Simulation summary

tetragonal Ti₂Ni₂Sn (space group P4₂/mnm, #136) by LDA (remark: doubtful: it includes the strain energy of another functional's geometry) -> formation energy -0.50 eV/atom
tetragonal Ru₂RhPt (space group P4mm, #99) by BEEF-vdW -> formation energy 0.00 eV/atom
orthorhombic BaPbCu₂Te₄ (space group Imma, #74) by PBEsol -> formation energy -0.52 eV/atom
rhombohedral Pd₃Tl₂SeS (space group R3m, #160) by r2SCAN -> formation energy -0.42 eV/atom
tetragonal Al₂SiS (space group I4̄2d, #122) by HSE06 -> formation energy -0.43 eV/atom
monoclinic CoCu₂Al₈ (space group C2/m, #12) by HSE06 (remark: doubtful: it includes the strain energy of another functional's geometry) -> formation energy -0.12 eV/atom
orthorhombic Zr₂IrPtSi₂ (space group Pmn2₁, #31) by optB88-vdW (remark: doubtful: it includes the strain energy of another functional's geometry) -> formation energy -1.08 eV/atom
orthorhombic CaAuIn₂ (space group Cmcm, #63) by MACE-MPA-0 (machine-learned potential) -> formation energy -0.53 eV/atom
orthorhombic ordered Ba₀.₇₅Sr₀.₂₅Se₀.₇₅Te₀.₂₅ (space group Pmmm, #47) by AM05 (remark: doubtful: it includes the strain energy of another functional's geometry) -> formation energy -1.92 eV/atom
tetragonal ordered Zr₀.₇₅Ti₀.₂₅Rh (space group P4/mmm, #123) by optB88-vdW (remark: doubtful: it includes the strain energy of another functional's geometry) -> formation energy -0.79 eV/atom
rhombohedral PbBi₂Po₄ (space group R3̄m, #166) by rVV10 -> formation energy -0.17 eV/atom
triclinic RbHg (space group P1̄, #2) by PBEsol -> formation energy -0.21 eV/atom
monoclinic YNiAu (space group P2₁/c, #14) by HSE06 (remark: doubtful: it includes the strain energy of another functional's geometry) -> formation energy -0.60 eV/atom
rhombohedral YCo₂Zn (space group R3m, #160) by PBEsol -> formation energy -0.15 eV/atom
monoclinic ordered WAl₀.₅Ga₀.₅Se₄ (space group Cm, #8) by r2SCAN -> formation energy -0.45 eV/atom
HfTi5Ga6 (space group Immm) by PBEsol -> formation energy -0.51 eV/atom
Sr2LaTaO6 (space group C2/m) by PBEsol -> formation energy -3.19 eV/atom
rhombohedral Ta₂NbP₃ (space group R32, #155) by PET-OMAD-S (machine-learned potential) -> formation energy -1.05 eV/atom
monoclinic LaBrI₂ (space group P2₁/m, #11) by r2SCAN -> formation energy -2.11 eV/atom
tetragonal ordered Cs₀.₅K₀.₂₅Rb₀.₂₅CaBi (space group I4mm, #107) by PBEsol -> formation energy -0.74 eV/atom
tetragonal AuAlTe₂ (space group I4̄2d, #122) by PBEsol -> formation energy -0.23 eV/atom
Ba3In2P4 (space group C2/m) by HSE06 -> formation energy -0.89 eV/atom
orthorhombic Mg₂InCuAl₃Ge₂ (space group Amm2, #38) by PBEsol -> formation energy -0.10 eV/atom
monoclinic Cs₂BaCdHgS₄ (space group Cm, #8) by PET-OMAD-S (machine-learned potential) -> formation energy -1.11 eV/atom
tetragonal Sc₄BiTe₂Se (space group I4/mmm, #139) by PET-OMat-S (machine-learned potential) -> formation energy -1.08 eV/atom
monoclinic CuGeSiP₃ (space group Cm, #8) by r2SCAN -> formation energy -0.20 eV/atom
orthorhombic CsRbPdS₂ (space group Imm2, #44) by HSE06 -> formation energy -1.01 eV/atom
rhombohedral Ba₂IrNiZn₆ (space group R3̄m, #166) by PBEsol -> formation energy -0.25 eV/atom
Ba3Sr3Sn2Te8 (space group Pm) by HSE06 -> formation energy -1.53 eV/atom
tetragonal Ti₈NiIrCo₂ (space group I4/mmm, #139) by SOGGA (remark: doubtful: it includes the strain energy of another functional's geometry) -> formation energy -0.41 eV/atom
tetragonal V₂Ru₄GaSi (space group P4₂/mmc, #131) by optB88-vdW (remark: doubtful: it includes the strain energy of another functional's geometry) -> formation energy -0.41 eV/atom
monoclinic Sn₃Ge₂Si₇ (space group Cm, #8) by MS-PBEl (remark: doubtful: it includes the strain energy of another functional's geometry) -> formation energy 0.13 eV/atom